Calculated properties

At the r2SCAN on r2SCAN+rVV10 geometries level, a surface Al atom (bonded to F and 3 N; 1.7 Å below the adsorbate-free surface's top heavy atom; one of 3 alike) beside intact adsorbed AlMe3 on AlN(0001), with three F for every four top Al atoms (coverage 1.00 per nm²) (remark: the slab has an unscreened polarization field; a bond of the surface opens) shows a net Bader charge of the aluminum atom in the ground state of 2.43 e, an atoms-in-molecules (AIM) charge on Al with the core vacancy present and its charge counted of 2.79 e and a range of initial-state Al 2p3/2 core-level shifts among like atoms (max − min) of 0.18 eV. At the r2SCAN on r2SCAN+rVV10 geometries level, a surface Al atom (bonded to 9 Al, and to Zr of the adsorbate; 0.2 Å above the adsorbate-free surface's top heavy atom) beside intact adsorbed ZrCp(NMe2)3 on clean (111) surface of aluminum (areal coverage of 0.91 per square nanometer) (remark: partly dissociated, with a bond stretched by over 18%) shows a net Bader charge of the aluminum atom in the ground state of -0.20 e and an atoms-in-molecules (AIM) charge on Al with the core vacancy present and its charge counted of -1.54 e.